First-principles data

Formula & Symmetry & System & experimental value & Method & Remark & Net magnetic moment [μB per atom] \\
\hline
BeMn3Te4 & P-4m2, tetragonal & - & - & EV93 & - & 0.0 \\
CrRu2Pt6 & C2/m, monoclinic & - & - & r²SCAN & not the ground state; doubtful & 0.1 \\
MgMnRu2 & R-3m & +1.5% biaxial strain in the (0001) plane & - & PBEsol & - & 0.0 \\
LiAg2NiO3 & P1, triclinic & - & - & PBE+U & - & 0.1 \\
C12H24MnN6O2S4 & P2_1/c, monoclinic & at 2 GPa & - & rVV10 & - & 0.1 \\
CmPd3 & Pm-3m, cubic & under uniaxial strain of -1.5% in the [110] direction & - & rVV10 & - & 0.0 \\
HoSCl & Pmmn, orthorhombic & under uniaxial strain of +0.75% in the [001] direction & - & rev-vdW-DF2 & - & 1.3 \\
Cs2CoH4 & I4/mmm, tetragonal & - & - & r²SCAN & - & 0.1 \\
NpPt & Cmcm, orthorhombic & biaxially strained by +1% in the (001) plane & - & LDA & - & 1.9 \\
CoPtPd2 & I-4m2, tetragonal & - & - & rev-vdW-DF2 & - & 0.7 \\
Ni2Cu & Immm, orthorhombic & - & - & PBEsol & - & 0.3 \\
MnFe2Al3 & Cmmm, orthorhombic & - & - & LDA & - & 0.5 \\
Mn3PtPdNi7 & Pmmm, orthorhombic & at 3 GPa & - & LDA & - & 1.1 \\
TiWMoCo & Imm2, orthorhombic & +1% axial strain along [010] at fixed cross-section & - & HSE06 & - & 0.4 \\
Mn4CoPtNi4 & P4/m, tetragonal & - & - & LDA & not the ground state & 1.0 \\
V2Sn3Se10 & P-3m1, trigonal & at 2 GPa & - & r²SCAN & - & 0.2 \\
Rb3CrSe4 & I-43m, cubic & - & - & LDA & - & 0.1 \\
Co4Pd3Ni3 & P3m1, trigonal & under uniaxial strain of -2% in the [11-20] direction & - & HSE06 & - & 1.1 \\
CrPt4 & P-1, triclinic & -3.6% (100) biaxial strain, out-of-plane dimension fixed & - & LDA & - & 0.0 \\
BaNiS2O8 & R-3, rhombohedral & - & - & PBE0 & - & 0.2 \\
Gd2CN2O2 & P-3m1, trigonal & biaxially strained by +0.8% in the (0001) plane & - & PBEsol & - & 2.0 \\
L12 PtNi3 & Pm-3m & - & saturation moment per atom 0.38 μB (Cu3Au type (L1_2), ordered, annealed, ordered; extrapolated to 0 K) & PBEsol & - & 0.6 \\
Sc2NiGaO6 & R3, rhombohedral & in the unit cell of Sc2NiAlO6 & - & HSE12s & - & 0.1 \\
TaCoNiTi & F-43m & - & - & PBEsol & - & 0.2 \\
PuF3 & P6_3/mmc, hexagonal & - & - & PBEsol+SOC & - & 1.2 \\
Mn2IrCo2NiAl2 & Imma & - & - & r²SCAN & - & 1.2 \\
LaGd5IrSe2 & Amm2, orthorhombic & - & - & PBEsol & - & 4.1 \\
UFeAl & P-62m, hexagonal & - & - & mBEEF & doubtful & 0.3 \\
Co2PtMn & Pmmm, orthorhombic & - & - & PBEsol+SOC & not the ground state & 0.8 \\
Cr4PdAlS8 & F-43m, cubic & parallel magnetic moments & - & HSE06 & - & 0.8 \\
Cu2GaFeO4 & P-6m2, hexagonal & [1-100], [0001] shear strain component = +1.5% & - & HSE06 & - & 0.6 \\
D019 Fe3Ga & - & 120° spin structure & - & HSE06 & - & 0.0 \\